Computed values

| compound | space group | case | functional | remark | result |
|---|---|---|---|---|---|
| amorphous Si3N4 with 4.3 NH2 and 4.3 NH per nm² | - | reaction N-H* + Ge2H6 → N-GeH3* + GeH4, 1.16 nm² cell, gas at 10 Pa | transition-state theory on r2SCAN+rVV10 | this method missed its lab check on sticking probabilities; its edge-sharing tetrahedra may be unusually reactive; one patch of a glass that a learned potential made; the slab has a lower form | Arrhenius activation energy of the reaction from the adsorbed state (250 °C) 1.47 eV; log10 of the prefactor of the reaction from the adsorbed state in s⁻¹ (250 °C) 12.3; log10 of the rate constant of the reaction from the adsorbed state in s⁻¹ (250 °C) -1.8; log10 of the reverse rate constant in s⁻¹ (250 °C) -0.3; log10 of the reaction probability per collision (250 °C) -14.1 |
| bare W(110) slab | - | tetrakis(tert-butoxo)hafnium adsorbed on a full inhibitor layer of butylphosphonic acid (bound by BuPO3H2 → PC4H10O3* + ½ H2; 5.4 per nm²), 1.48 nm² periodic slab, gas held at 10 Pa | transition-state theory on optB88-vdW//r2SCAN+rVV10 | not checked against measurements; with estimated vibrations | log10 of the equilibrium fractional coverage by the intact molecule, ignoring reactions (250 °C) -6.2 |
| ZnO | - | point defect As_O, neutral charge state with 1 unpaired electron | HSE06 | - | distance from As to Zn (the nearest Zn) 2.30 Å; stretching force constant between As and Zn (the nearest Zn) 7.9 eV/Å²; distance from As to Zn (the 2nd nearest Zn) 2.32 Å; stretching force constant between As and Zn (the 2nd nearest Zn) 7.0 eV/Å²; distance from As to Zn (the 3rd nearest Zn) 2.32 Å; stretching force constant between As and Zn (the 3rd nearest Zn) 8.0 eV/Å² |
| CH3CHC* on the Si-terminated hexagonal MoSi2(10-11) surface | - | - | RPBE//rev-vdW-DF2 | the same calculation in rev-vdW-DF2 missed its lab check | formation energy (against CH4(g) and H2(g)) 3.43 eV |
| alpha-Al2O3 | R-3c | Li on Al's site, in its lowest form at each charge | r2SCAN | not checked against measurements | lowest principal value of the elastic dipole (positive if it expands the crystal) (charge 0) -2.6 eV; middle principal value of the elastic dipole (positive if it expands the crystal) (charge 0) 7.2 eV; highest principal value of the elastic dipole (positive if it expands the crystal) (charge 0) 13.8 eV |
| In-Ga-Zn oxide (amorphous, 3:1:1 metal atomic ratio) | - | O atom (bonded to 4 In; 3.09 Å from the defect) at interstitial H (charge +1; as a hydroxyl; nearest metals In at 2.6 Å, In at 2.7 Å, In at 2.8 Å, Ga at 2.8 Å and In at 3.0 Å) | r2SCAN | such values missed their lab check; a learned potential made the glass; the sign means little, as η is near 1 | quadrupole coupling C_Q of ¹⁷O 0.95 MHz; field-gradient asymmetry η 0.90 |
| the fourth transition state in the aqueous cleavage of the Si-H bond of Si(NH2)3-H (a cluster model of hydrogen-rich nitride or polysilazane) by water | - | 3 further explicit waters, in pure water, associative path; at this point: H transfer | B3LYP-D4/C-PCM | - | Si-H distance (bond to the leaving group) 3.430 Å; magnitude of the imaginary frequency 1284 cm-1 |
| In-Ga-Zn oxide (amorphous, 2:1:2 metal atomic ratio) | - | O atom (bonded to 1 In, 1 Ga and 1 Zn; 3.86 Å from the defect) at interstitial H (charge -1; as a hydroxyl; nearest metals Zn at 2.5 Å, In at 2.6 Å, Ga at 2.6 Å, Zn at 2.6 Å and Zn at 2.7 Å) | r2SCAN | such values missed their lab check; a learned potential made the glass; it may ionize in a larger cell; metals trap two of the electrons, and in HSE06 such forms are almost never as stable as charge +1 | quadrupole coupling C_Q of ¹⁷O 3.08 MHz; field-gradient asymmetry η 0.14 |
| gaseous AsCl2(OtBu) | - | name: (tert-butoxy)dichloroarsine | r2SCAN-D4//ωB97X-D3(BJ) | not checked against measurements; the ion is at best metastable | adiabatic ionization energy 9.26 eV |
| gas-phase dissociative electron attachment e⁻ + ReO2(OMe) → ReO(OMe) + O⁻ | - | - | CCSD(T)//ωB97X-D3(BJ) | not checked against measurements; some of this molecule's thresholds have a large triples correction | thermochemical threshold energy at 0 K 5.60 eV |
| isolated Ca⁰–Sr⁰ atom pair | - | lowest-lying state found, measured from the free-atom dissociation limit | scalar-relativistic PBE0 | not checked against measurements | interaction energy (0.6 Å apart) 794.3 eV; interaction energy (0.7 Å apart) 499.3 eV; interaction energy (0.8 Å apart) 323.5 eV; interaction energy (0.9 Å apart) 212.2 eV; interaction energy (1 Å apart) 141.3 eV; interaction energy (1.1 Å apart) 97.30 eV |
| regular Si-Si bond with added 2 H near the interface of SiO2 on Si(001) | - | 0.2 angstroms inside the SiO2 (amorphous) from interface 2 | r2SCAN | one site in one model; not checked against measurements | binding energy (positive if bound) relative to 2 separate atoms of interstitial H 7.1 Å into the Si (Fermi level at the VBM of Si) 1.70 eV; binding energy (positive if bound) relative to 2 separate atoms of interstitial H 7.1 Å into the Si (Fermi level at mid-gap of Si) 2.46 eV; binding energy (positive if bound) relative to 2 separate atoms of interstitial H 7.1 Å into the Si (Fermi level at the CBM of Si) 2.49 eV |
| sinoite (Si2ON2) | - | point defect Sb_Si | DD-RSH-CAM | an unsure finite-size correction; a charge may not be stable; the carriers may be the host's own; the host's gap may be too wide; this method missed its lab check | transition level above valence band (-4/-5) 7.62 eV; transition level below conduction band (-4/-5) 0.48 eV |
| CH3N(CH2)CHCN(CH2)CH3 on δ-Ni2Si(100), Ni-terminated, in the b < a < c axis setting | - | - | optB88-vdW//rev-vdW-DF2 | the same calculation in rev-vdW-DF2 missed its lab check | formation energy (against CH4(g), NH3(g) and H2(g)) 6.29 eV |
| wet-etch step in which aqueous H3O⁺ breaks the Si-F bond of Si(SiH3)3-F (a model cluster for silicon previously etched with a halogen) by acid hydrolysis | - | 3 extra explicit H2O, [etchant] = 1 M, direct route, no adduct | DLPNO-CCSD(T)/CBS//B3LYP-D4 plus ωB97M-V/SMD solvation | this method missed its lab check; no saddle was found, so a constrained structure stands in for it; a structure keeps a stray imaginary mode; probably too high, as the hydronium must stay beside the bond | Gibbs energy of the transition state relative to the separated reactants (Si-O forms, Si-F breaks and 2 H transfers, 25 °C) 97.5 kJ/mol |
| third intermediate in the aqueous cleavage of the Si-O bond of SiF3-OSi(OH)F2 (a cluster model of SiO2) by HF | - | 3 further explicit waters, etchant at 1 mol/L, associative path; at this point: adduct | ωB97M-V/SMD//B3LYP-D4 | - | Si-O Wiberg bond order (bond to the leaving group) 0.36; intrinsic atomic orbital charge on the central Si 2.01 e; intrinsic atomic orbital charge on the leaving O -0.87 e |
| the aqueous reaction HF + SiF(NH2)3 → NH3 + SiF2(NH2)2 | - | undissociated molecules at 1 mol/L in pure water, no explicit solvent | PBE0-D3(BJ)/SMD//B3LYP-D4 | checked against only a few measurements; the continuum hydrates HF too weakly | Gibbs energy of reaction at 25 °C -81.5 kJ/mol |
| gas-phase dissociation Sn(iPr)(NMe2)3 → Sn(iPr)(NMe2)2 + NMe2 | - | - | PBE0-D3(BJ)//ωB97X-D3(BJ) | not checked against measurements | bond dissociation energy at 0 K 2.32 eV |
| Ru(CH3)Cp(CO)2 adsorbed on Ru(0001) | - | - | rev-vdW-DF2 | this method missed its lab check on binding energies | harmonic free energy of adsorption at 10 Pa (200 °C) -1.37 eV; harmonic free energy of adsorption at 10 Pa (300 °C) -1.06 eV; harmonic free energy of adsorption at 10 Pa (400 °C) -0.76 eV |
| gas-phase reaction Ti(OiPr)4 + NH3 → Ti(NH2)(OiPr)3 + iPrOH | - | - | PBE0-D3(BJ) | not checked against measurements; the saddle lies below the separated products; the barrier from the reactants' complex may be much higher | activation enthalpy at 298 K (one step, from separated reactants) 52.1 kJ/mol; activation entropy at 298 K and 1 bar (one step, from separated reactants) -157 J/(mol K) |
| aqueous [VOCl2(OH)2]²⁻ | - | trigonal bipyramidal, doublet | ωB97M-V/SMD//B3LYP-D4 with 12 explicit outer waters | - | total intrinsic atomic orbital charge on the outer waters -0.47 e |
| pristine m-WO3(001) | - | ordered monolayer of the alcohol C12H26O (R-OH → RO* + H*, R = dodecyl, H* on a surface anion), packing density 3.69 molecules/nm², 2 per supercell | r2SCAN+rVV10 on rev-vdW-DF2 geometries | not checked against measurements; protons moved, so the layer isn't quite the equation's product | reaction energy per molecule (from the uncoated surface and the gas, negative if favourable) -2.28 eV |
| Ta | Im-3m | point defect Ni_Ta | r2SCAN + defect scattering theory | - | residual resistivity in the dilute limit 3.58 μΩ cm per at.% |
| N2H4 on F/Mo(110) at an F precoverage of 10.7 atoms/nm² | - | simulation cell of 1.12 nm² in the surface plane | rev-vdW-DF2 | the layer has a lower arrangement that the search missed | net Bader charge on the adsorbate 0.27 e; work function change on adsorption -0.76 eV; highest harmonic wavenumber of the adsorbate 3382 cm-1 |